DFT results

At the r2SCAN with half a core hole level, an O atom (neighbours Ga at 1.91 Å (which has 4 O), Ga at 1.92 Å (5 O), In at 2.18 Å (6 O); 3.41 Å from the defect) at an O vacancy (charge +2; the missing O was bonded to 4 In; nearest metals In at 2.0 Å, In at 2.2 Å, In at 2.5 Å, Ga at 3.2 Å and In at 3.5 Å) in a-InGaO (In:Ga = 1:2) (1 eV broadening, energies calibrated against the measured ZnO peak) (remark: such values missed their lab check; a learned potential made the glass; includes a lasting rearrangement of the glass) shows an onset of the O K-edge absorption (where the cross-section reaches 0.25 Mb) of 532.36 eV, a centroid of the O K-edge absorption (over 528 to 548 eV) of 538.48 eV, a peak energy of the O K-edge absorption (1st of 2 peaks) of 536.8 eV and a peak energy of the O K-edge absorption (2nd of 2 peaks) of 543.5 eV.

According to r2SCAN with half a core hole, an O atom (neighbours Ga at 1.83 Å (which has 4 O), Ga at 2.01 Å (5 O), Ga at 2.10 Å (5 O); 2.22 Å from the defect) at an O vacancy (charge +2; the missing O was bonded to 3 Ga; nearest metals Ga at 1.8 Å, Ga at 2.5 Å, Ga at 2.5 Å, Ga at 2.5 Å and Ga at 3.1 Å) in amorphous Ga2O3 (1 eV broadening, energy scale calibrated to ZnO's measured peak) (remark: such values missed their lab check; a learned potential made the glass; includes a lasting rearrangement of the glass) has an onset of the O K-edge absorption (where the cross-section reaches 0.25 Mb) of 532.17 eV, a centroid of the O K-edge absorption (over 528 to 548 eV) of 538.74 eV, a peak energy of the O K-edge absorption (1st of 4 peaks) of 534.6 eV, a peak energy of the O K-edge absorption (2nd of 4 peaks) of 538.6 eV, a peak energy of the O K-edge absorption (3rd of 4 peaks) of 540.5 eV and a peak energy of the O K-edge absorption (4th of 4 peaks) of 543.4 eV.

According to LAK with a full core hole on r2SCAN geometries, an O atom (neighbours Ga at 1.83 Å (which has 5 O), In at 2.04 Å (5 O), In at 2.18 Å (6 O)) in amorphous In-Ga-Zn-O (In:Ga:Zn = 2:3:1) (pristine, quenched model 5, 1 eV broadening, energies calibrated against the measured ZnO peak) (remark: such values missed their lab check; a learned potential made the glass) has an onset of the O K-edge absorption (where the cross-section reaches 0.25 Mb) of 531.57 eV, a centroid of the O K-edge absorption (over 528 to 548 eV) of 538.78 eV, a peak energy of the O K-edge absorption (1st of 4 peaks) of 532.8 eV, a peak energy of the O K-edge absorption (2nd of 4 peaks) of 538.1 eV, a peak energy of the O K-edge absorption (3rd of 4 peaks) of 540.5 eV and a peak energy of the O K-edge absorption (4th of 4 peaks) of 546.2 eV.

At the r2SCAN with a full core hole level, an O atom (neighbours In at 2.11 Å (which has 5 O), In at 2.17 Å (6 O), In at 2.17 Å (6 O), In at 2.22 Å (6 O)) in amorphous In-Ga-Zn-O (In:Ga:Zn = 2:1:3) (pristine, quenched model 7, 1 eV broadening, energies calibrated against the measured ZnO peak) (remark: such values missed their lab check; a learned potential made the glass) shows an onset of the O K-edge absorption (where the cross-section reaches 0.25 Mb) of 531.72 eV, a centroid of the O K-edge absorption (over 528 to 548 eV) of 538.36 eV, a peak energy of the O K-edge absorption (1st of 3 peaks) of 533.4 eV, a peak energy of the O K-edge absorption (2nd of 3 peaks) of 536.3 eV and a peak energy of the O K-edge absorption (3rd of 3 peaks) of 539.1 eV.

According to r2SCAN with a full core hole, an O atom (neighbours Ga at 1.86 Å (which has 4 O), Ga at 1.94 Å (3 O), Zn at 1.94 Å (4 O); 3.08 Å from the defect) at an O vacancy (charge 0; the missing O was bonded to 1 Ga and 2 Zn; nearest metals Ga at 1.4 Å, Zn at 1.6 Å, Zn at 2.2 Å, Ga at 3.1 Å and Ga at 3.5 Å) in amorphous Ga-Zn oxide (Ga:Zn = 1:1) (1 eV broadening, energy scale calibrated to ZnO's measured peak) (remark: such values missed their lab check; a learned potential made the glass) has an onset of the O K-edge absorption (where the cross-section reaches 0.25 Mb) of 532.20 eV, a centroid of the O K-edge absorption (over 528 to 548 eV) of 538.53 eV, a peak energy of the O K-edge absorption (1st of 2 peaks) of 534.2 eV and a peak energy of the O K-edge absorption (2nd of 2 peaks) of 536.3 eV.

At the r2SCAN with half a core hole level, an O atom (neighbours Ga at 1.95 Å (which has 4 O), Zn at 1.98 Å (4 O), In at 2.14 Å (5 O), In at 2.27 Å (6 O)) in amorphous In-Ga-Zn-O (In:Ga:Zn = 5:1:6) (pristine, quenched model 6, 1 eV broadening, energies calibrated against the measured ZnO peak) (remark: such values missed their lab check; a learned potential made the glass) shows an onset of the O K-edge absorption (where the cross-section reaches 0.25 Mb) of 532.21 eV, a centroid of the O K-edge absorption (over 528 to 548 eV) of 538.65 eV, a peak energy of the O K-edge absorption (1st of 3 peaks) of 534.3 eV, a peak energy of the O K-edge absorption (2nd of 3 peaks) of 536.9 eV and a peak energy of the O K-edge absorption (3rd of 3 peaks) of 539.3 eV.

According to LAK with a full core hole on r2SCAN geometries, an O atom (neighbours In at 2.06 Å (which has 6 O), In at 2.11 Å (6 O), In at 2.20 Å (6 O), In at 2.27 Å (5 O)) in a-InGaO (In:Ga = 3:1) (pristine, quenched model 5, 1 eV broadening, energies calibrated against the measured ZnO peak) (remark: such values missed their lab check; a learned potential made the glass) has an onset of the O K-edge absorption (where the cross-section reaches 0.25 Mb) of 532.01 eV, a centroid of the O K-edge absorption (over 528 to 548 eV) of 538.34 eV, a peak energy of the O K-edge absorption (1st of 2 peaks) of 534.2 eV and a peak energy of the O K-edge absorption (2nd of 2 peaks) of 537.0 eV.

According to r2SCAN with half a core hole, an O atom (neighbours Ga at 1.87 Å (which has 4 O), In at 2.11 Å (4 O), In at 2.12 Å (5 O); 3.29 Å from the defect) at an O vacancy (charge 0; the missing O was bonded to 3 In and 1 Ga; nearest metals In at 1.6 Å, In at 2.2 Å, In at 2.5 Å, Ga at 2.6 Å and Zn at 3.4 Å) in amorphous InGaZnO4 of low density (4.75 g/cm³) (1 eV broadening, energy scale calibrated to ZnO's measured peak) (remark: such values missed their lab check; a learned potential made the glass) has an onset of the O K-edge absorption (where the cross-section reaches 0.25 Mb) of 531.23 eV, a centroid of the O K-edge absorption (over 528 to 548 eV) of 538.87 eV, a peak energy of the O K-edge absorption (1st of 2 peaks) of 534.9 eV and a peak energy of the O K-edge absorption (2nd of 2 peaks) of 540.3 eV.

According to r2SCAN with half a core hole, an O atom (neighbours Ga at 1.92 Å (which has 3 O), In at 2.19 Å (6 O), In at 2.21 Å (5 O), In at 2.42 Å (6 O); 2.7 Å from the defect) at an O vacancy (charge 0; the missing O was bonded to 2 In and 2 Ga; nearest metals Ga at 1.6 Å, Ga at 1.7 Å, In at 2.6 Å, In at 2.8 Å and Ga at 3.4 Å) in amorphous In-Ga oxide (In:Ga = 2:1) (1 eV broadening, energy scale calibrated to ZnO's measured peak) (remark: such values missed their lab check; a learned potential made the glass; includes a lasting rearrangement of the glass) has an onset of the O K-edge absorption (where the cross-section reaches 0.25 Mb) of 531.40 eV, a centroid of the O K-edge absorption (over 528 to 548 eV) of 538.49 eV, a peak energy of the O K-edge absorption (1st of 4 peaks) of 533.7 eV, a peak energy of the O K-edge absorption (2nd of 4 peaks) of 539.5 eV, a peak energy of the O K-edge absorption (3rd of 4 peaks) of 541.9 eV and a peak energy of the O K-edge absorption (4th of 4 peaks) of 546.4 eV.

At the r2SCAN with a full core hole level, an O atom (neighbours Ga at 1.83 Å (which has 4 O), Ga at 1.85 Å (4 O), Zn at 1.97 Å (4 O); 3.06 Å from the defect) at an O vacancy (charge +2; the missing O was bonded to 3 Ga; nearest metals Ga at 2.7 Å, Ga at 2.7 Å, Ga at 3.3 Å, Zn at 3.3 Å and Ga at 3.3 Å) in a-GaZnO (Ga:Zn = 2:1) (1 eV broadening, energies calibrated against the measured ZnO peak) (remark: such values missed their lab check; a learned potential made the glass) shows an onset of the O K-edge absorption (where the cross-section reaches 0.25 Mb) of 532.70 eV, a centroid of the O K-edge absorption (over 528 to 548 eV) of 538.79 eV, a peak energy of the O K-edge absorption (1st of 4 peaks) of 534.4 eV, a peak energy of the O K-edge absorption (2nd of 4 peaks) of 542.8 eV, a peak energy of the O K-edge absorption (3rd of 4 peaks) of 545.0 eV and a peak energy of the O K-edge absorption (4th of 4 peaks) of 547.2 eV.

According to r2SCAN with a full core hole, an O atom (neighbours In at 2.07 Å (which has 6 O), In at 2.09 Å (5 O), In at 2.11 Å (6 O)) in amorphous In-Zn oxide (In:Zn = 2:1) (defect-free, quenched sample 2, 1 eV broadening, energy scale calibrated to ZnO's measured peak) (remark: such values missed their lab check; a learned potential made the glass) has an onset of the O K-edge absorption (where the cross-section reaches 0.25 Mb) of 531.15 eV, a centroid of the O K-edge absorption (over 528 to 548 eV) of 538.39 eV, a peak energy of the O K-edge absorption (1st of 3 peaks) of 533.0 eV, a peak energy of the O K-edge absorption (2nd of 3 peaks) of 536.1 eV and a peak energy of the O K-edge absorption (3rd of 3 peaks) of 539.2 eV.

At the r2SCAN with a full core hole level, an O atom (neighbours In at 2.11 Å (which has 5 O), In at 2.16 Å (5 O), In at 2.26 Å (5 O), In at 2.52 Å (6 O)) in amorphous In-Ga-Zn oxide (In:Ga:Zn = 3:1:1) (defect-free, quenched sample 8, 1 eV broadening, energy scale calibrated to ZnO's measured peak) (remark: such values missed their lab check; a learned potential made the glass) shows an onset of the O K-edge absorption (where the cross-section reaches 0.25 Mb) of 531.03 eV, a centroid of the O K-edge absorption (over 528 to 548 eV) of 538.07 eV, a peak energy of the O K-edge absorption (1st of 3 peaks) of 532.8 eV, a peak energy of the O K-edge absorption (2nd of 3 peaks) of 538.3 eV and a peak energy of the O K-edge absorption (3rd of 3 peaks) of 544.3 eV.

According to r2SCAN with a full core hole, the mean spectrum of 56 random O atoms in amorphous In-Ga-Zn oxide (In:Ga:Zn = 3:1:2) (defect-free, 1 eV broadening, energy scale calibrated to ZnO's measured peak) (remark: such values missed their lab check; a learned potential made the glass) has an onset of the O K-edge absorption (where the cross-section reaches 0.25 Mb) of 531.70 eV, a centroid of the O K-edge absorption (over 528 to 548 eV) of 538.45 eV and a peak energy of the O K-edge absorption (the only peak) of 534.0 eV.

At the r2SCAN with a full core hole level, an O atom (neighbours In at 1.99 Å (which has 4 O), In at 2.15 Å (5 O), In at 2.21 Å (5 O); 1.94 Å from the defect) at an O vacancy (charge +2; the missing O was bonded to 3 In; nearest metals In at 1.9 Å, In at 2.0 Å, In at 2.2 Å, In at 3.7 Å and In at 3.9 Å) in a-InZnO (In:Zn = 5:1) (1 eV broadening, energies calibrated against the measured ZnO peak) (remark: such values missed their lab check; a learned potential made the glass) shows an onset of the O K-edge absorption (where the cross-section reaches 0.25 Mb) of 530.59 eV, a centroid of the O K-edge absorption (over 528 to 548 eV) of 537.94 eV, a peak energy of the O K-edge absorption (1st of 3 peaks) of 532.3 eV, a peak energy of the O K-edge absorption (2nd of 3 peaks) of 535.9 eV and a peak energy of the O K-edge absorption (3rd of 3 peaks) of 540.3 eV.

According to LAK with a full core hole on r2SCAN geometries, an O atom (neighbours Zn at 1.90 Å (which has 4 O), Zn at 1.92 Å (4 O), Zn at 1.93 Å (4 O)) in a-GaZnO (Ga:Zn = 1:2) (pristine, quenched model 7, 1 eV broadening, energies calibrated against the measured ZnO peak) (remark: such values missed their lab check; a learned potential made the glass) has an onset of the O K-edge absorption (where the cross-section reaches 0.25 Mb) of 531.34 eV, a centroid of the O K-edge absorption (over 528 to 548 eV) of 538.34 eV, a peak energy of the O K-edge absorption (1st of 3 peaks) of 532.9 eV, a peak energy of the O K-edge absorption (2nd of 3 peaks) of 536.6 eV and a peak energy of the O K-edge absorption (3rd of 3 peaks) of 541.3 eV.